Computed values

## Mo$_2$Co$_3$Si$_4$ in Imm2, (010) face, 5.8 Å film
DFT (r2SCAN) results
work function Φ: 4.51 eV

## Ru$_2$Co in P-3m1, (0001) face, 18.9 Å film
HISS results
remark: doubtful
work function Φ: 4.49 eV